bare tungsten(110), SiH3(NSi2H6) adsorbed on a full inhibitor layer of (dimethylamino)trimethylsilane (bound by SiMe3(NMe2) → SiC5H14N* + ½ H2; 2.0 per nm²), simulation cell cross-section 1.48 nm² by r²SCAN+rVV10 (remark: the inhibitors move aside, over an unknown barrier) -> shortest distance from the molecule's Si to the surface's W 2.47 angstrom, height of the precursor Si atom above the topmost heavy atom of the undisturbed layer -3.0 angstrom, adsorbate net charge from Bader analysis -0.94 e